Calculated properties

Calculations on the (Y_Hf + Y_Zr) complex in ordered Hf0.5Zr0.5O2 (#7) (atomically ordered alloy, global-minimum geometry for each charge state q) with DD-r2SCAN (remark: the pair may not be bound; its two charges lie on unlike sites or axes; not checked against measurements) yield a trap level E_t − E_v (−2/0) of 1.15 eV, a pressure coefficient of ε(0/-2) − E_V of -9 meV/GPa and a rate of change with pressure of E_C − E_T for the (0/-2) level of 23 meV/GPa. With rev-vdW-DF2 on r2SCAN+rVV10 geometries, we obtain for the reaction Y-O + NH3 → Y-NH2 + H-O of one molecule with one Y-O bond in amorphous Y2O3 (mean over 3 typical bonds) (remark: the same calculation in r2SCAN+rVV10 missed its lab check on reaction energies; a learned potential made the glass; the search is unsure in glasses with a metal; many such bonds gave no path; at some sites the attacked bond doesn't fully break; includes a settling of the glass itself; at some sites it includes a lasting rearrangement of the glass) a reaction energy relative to the gas-phase molecule and the pristine glass (negative = exothermic) of 1.03 eV. With r2SCAN molecular dynamics, we obtain for the recoil ejection of GeH from the surface of Ge(100)-(2×1), with one H on each dimer atom (kick 25° from the outward normal at a random open azimuth to the group GeH as a whole, which has 3 Ge-Ge bonds to the surface and whose Ge lies 1.45 Å below the highest atom, 1.28 nm² cell at 0 K, one trajectory after a recoil of 7.703 eV) an out-of-plane translational kinetic energy of the GeH group at time 13.2 fs of 5.45 eV, an out-of-plane translational kinetic energy of the GeH group at time 28.33 fs of 3.59 eV, an out-of-plane translational kinetic energy of the GeH group at time 45.68 fs of 2.19 eV, an out-of-plane translational kinetic energy of the GeH group at time 69.37 fs of 1.38 eV, an out-of-plane translational kinetic energy of the GeH group at time 99.1 fs of 0.87 eV and an out-of-plane translational kinetic energy of the GeH group at time 134.16 fs of 0.66 eV. With HSE06 on r2SCAN geometries, we obtain for an H atom (of a hydroxyl; nearest O at 0.986 and 1.89 Å; its O has Zn at 1.97 Å (which has 4 O), Zn at 1.97 Å (4 O), Zn at 2.10 Å (4 O)) at interstitial H (charge +1; as a hydroxyl; nearest metals Zn at 2.4 Å, Zn at 2.5 Å, Zn at 2.6 Å, Ga at 2.9 Å and Zn at 3.2 Å) in a-InGaZnO (In:Ga:Zn = 2:1:3) (remark: such values missed their lab check, which had only other elements; a learned potential made the glass; includes a lasting rearrangement of the glass) a ²H quadrupolar coupling constant (C_Q) of 0.235 MHz and an EFG asymmetry parameter η of 0.01. Calculations on a C atom (bonded to 3 H and Zn) of intact adsorbed ZnMe2 on hydroxylated monoclinic HfO2(-111), with 2.3 terminal OH and 2.3 bridging OH per nm² (coverage 0.76 per nm²) with r2SCAN+rVV10 yield a min. C-H bond distance of 1.09 Å, a d_max(C–H) of 1.10 Å, a bond length d(C-Zn) of 1.95 Å and a vertical distance above the highest heavy atom of the adsorbate-free surface of 1.2 Å. Calculations on 1,3-CHD* on Mo(110) precovered with 10.7 CO nm⁻² (1.12 nm² cell, chd: 1,3-cyclohexadiene) with optB88-vdW//rev-vdW-DF2 (remark: the same calculation in rev-vdW-DF2 missed its lab check on clean surfaces; it binds differently on the clean surface) yield a change in adsorption energy relative to the clean surface (positive = weaker binding) of 1.74 eV. With rev-vdW-DF2, we obtain for the reaction ScCp2Cl* → Sc(cyclo[CCHCHCHCH])CpCl* + H* on Al/Sc-terminated Al3Sc(111) precovered with 6.9 Cl per nm² (surface cell area 2.03 nm²) a length of the breaking C-H bond in the transition state of 1.39 Å, a magnitude of the TS imaginary frequency with the slab atoms held fixed of 1051 cm^-1, a total net Bader charge of the adsorbed species in the TS geometry of -0.80 e and a zero-point vibrational energy correction to the forward reaction barrier of -0.19 eV. Calculations on the reaction O-Ge(OMe)3* + H2O → O-Ge(OH)(OMe)2* + MeOH (co-reactant's ligand exchange; following O-H* + Ge(OMe)4 → O-Ge(OMe)3* + MeOH; the grafted Ge is bonded to one O of the surface) on α-cristobalite SiO2(101) surface with 4.9 single silanol groups/nm² (1.63 nm² supercell) with HSE06-D3(BJ)//r2SCAN+rVV10 (remark: not checked against measurements) yield a binding energy of the reactant to the surface (negative if bound) of -0.76 eV, a net energy change from isolated reactants to isolated products of 0.12 eV, a reaction energy at the best site found, after byproduct desorption and relative to the separated reactants of 0.04 eV, a ΔE (separated reactants → adsorbed products, before desorption) of -0.63 eV and an energy required to desorb the gaseous product of 0.75 eV. Calculations on Re migration by the vacancy mechanism in NbN (P-6m2) (on Nb's site, paired with a vacancy of Nb, rich limits set by the pure elements or spontaneous vacancies, ignoring other compounds) with RPBE on r2SCAN geometries (remark: the same calculation in r2SCAN missed its lab check; diffusion in real samples may be far faster) yield an activation energy of diffusion with equilibrium vacancies, Nb-rich of 5.94 eV and an activation energy of diffusion with equilibrium vacancies, N-rich of 4.03 eV. Calculations on an O atom (bonded to 2 Hf at 2.00 to 2.20 Å and 1 Ta at 2.02 Å; 3.7 Å from the defect's centre; 1.8 Å into the monoclinic HfO2(001) from the electrode's outer plane) at Al on Hf's site (3.2 Å into the monoclinic HfO2(001) from the electrode's outer plane) in a stack of monoclinic HfO2(001) sandwiched between TaN(001) electrodes with PBEsol ΔSCF on r2SCAN geometries (remark: atoms' shifts narrowly missed their lab check; one small model of the interface; the stack has a lower, rebuilt form; includes a wider rearrangement of the stack; atoms move off their sites) yield an O 1s CLS vs. the same atom with the defect absent of -0.35 eV, an O 1s binding-energy shift excluding final-state screening, vs. the same atom with no defect of -0.40 eV and a final-state (screening) contribution to the O 1s binding energy shift relative to the same atom in the defect-free structure of 0.05 eV. With ωB97M-V//r2SCAN+rVV10, we obtain for the reaction La* + WCl6(g) → [1 W in La's place, with 3 Cl adsorbed]* + LaCl3(g) at a top La atom (originally bonded to 6 O) on bare (0001) surface of hexagonal La2O3 (1.20 nm² surface cell) (remark: not checked against measurements) a conversion-step reaction energy (negative = exothermic) of -6.48 eV. With transition-state theory on PBEsol with r2SCAN+rVV10's prefactor, we obtain for a single sulfur atom on the (110) face of niobium (remark: the same calculation in r2SCAN+rVV10 missed its lab check on barriers) a jump rate per path along the easiest diffusion direction at 25 °C of 22 s⁻¹, a jump rate per path along the easiest diffusion direction at 100 °C of 3900 s⁻¹, a jump rate per path along the easiest diffusion direction at 250 °C of 1.4e+06 s⁻¹ and a jump rate per path along the easiest diffusion direction at 400 °C of 3.6e+07 s⁻¹. With B3LYP-D4/C-PCM with 12 explicit outer waters, we obtain for aqueous [As(C2O4)2(OH)2]⁻ (octahedral, singlet, ligand bound by 4 carboxyl O; ligand, in any protonation state: oxalate) an avg. d(As–O_carboxyl) of 1.907 Å, an average As–O(hydroxide) bond length of 1.766 Å, a n_HB donated to outer-shell waters of 2 and a number of hydrogen bonds accepted from outer-sphere water molecules of 7. Calculations on a lone Mn adatom on 1.5% biaxially compressed Rh(111) with transition-state theory on RPBE with PBEsol's prefactor (remark: not checked against measurements) yield a jump rate per path along the easiest diffusion direction at 25 °C of 3.7e+10 s⁻¹ and a jump rate per path along the easiest diffusion direction at 100 °C of 8.3e+10 s⁻¹. Calculations on the reaction of H3PO4 with Ga(OH)F(H2O)–OGa(OH)2(H2O) (model compound for Ga2O3) that cleaves the Ga–O linkage in aqueous solution (3 extra explicit H2O, [etchant] = 1 M, incoming ligand coordinates to the metal first) with r2SCAN-D4/SMD//B3LYP-D4 (remark: this method missed its lab check; includes the metal's uptake of water; the metal may hold too few waters; forms with a further bridge, which can be much lower, were left out) yield a Gibbs free energy of the reactant complex relative to the separated reactants at 25 °C of -68.1 kJ/mol, a first transition-state free energy referenced to the reactants at infinite separation (gallium–oxygen bond formation, 25 °C) of -33.5 kJ/mol, a ΔG of the intermediate vs. separated reactants (bond intact, new ligand other than H2O on the metal, 25 °C) of -78.7 kJ/mol, a ΔG of TS2 vs. separated reactants (Ga–O cleavage, 25 °C) of -26.6 kJ/mol and a ΔG(separated reactants → product complex) at 25 °C of -72.4 kJ/mol. Calculations on interstitial Ar in rhombohedral LaAlO3 (R-3c) (in the lowest form on its migration path) with hybrid DFT (HSE06) (remark: rough, as the host's stress is far from linear; a rival form or path lies close; not checked against measurements) yield a minimum principal component of the elastic dipole tensor for q = 0 (positive = expansive) of 28.4 eV, an intermediate principal elastic dipole component, charge 0 (sign convention: positive = expansive) of 35.9 eV and a highest principal component of the elastic dipole tensor, P_max (charge state 0, positive for expansion of the host) of 42.1 eV.